{"formula": "gallium-doped silicon (4×10¹⁴ cm⁻³) at a strain of +0.32%", "xc": "effective-mass theory with HSE06 parameters and dopant level", "impurity ionization energy [meV]": 46.2}
{"formula": "crystal of GaAs strained to +0.52% and doped with 2×10¹³ germanium atoms per cubic centimeter", "xc": "VASP (PBEsol)", "impurity ionization energy [meV]": 21.4, "RMS radius [nm]": 4.36, "impurity freeze-out temperature [K]": 32.4}
{"formula": "GaP with 1.2×10¹⁶ cm⁻³ Mg at +0.44% strain", "xc": "effective-mass theory with HSE06 parameters and dopant level", "impurity ionization energy [meV]": 45.2, "RMS radius [nm]": 2.49}
{"formula": "InP doped with cadmium to 5.5×10¹⁶ cm⁻³ and strained by +0.6%", "xc": "VASP (PBEsol)", "impurity ionization energy [meV]": 36.1, "RMS radius [nm]": 2.81, "impurity freeze-out temperature [K]": 132}
{"formula": "GaP doped with zinc to 1×10¹⁶ cm⁻³ and strained by +0.6%", "xc": "VASP (r²SCAN)", "impurity ionization energy [meV]": 52.6, "RMS radius [nm]": 2.16, "impurity freeze-out temperature [K]": 125}